Computed values

Tin on the silicon site in chalcopyrite zinc silicon diarsenide (1 in 8) was studied in DFT-PBEsol, where its threshold energy for strong absorption (10 per micrometer) equals 1.831 eV, its optical reflectance for 589 nm light equals 44.92 %, its optical constant n at 589 nm equals 4.761, its absorption index k at 589 nm equals 1.178, its optical constant n at 193 nm equals 1.190 and its absorption index k at 193 nm equals 2.528.
ordered AgBS₀.₅Se₁.₅ in P1 was studied in evGW0@PBEsol, where its threshold energy for strong absorption (10 per micrometer) equals 3.287 eV, its optical reflectance for 589 nm light equals 24.64 %, its optical constant n at 589 nm equals 2.971, its absorption index k at 589 nm equals 0.000, its optical constant n at 193 nm equals 2.174 and its absorption index k at 193 nm equals 1.964.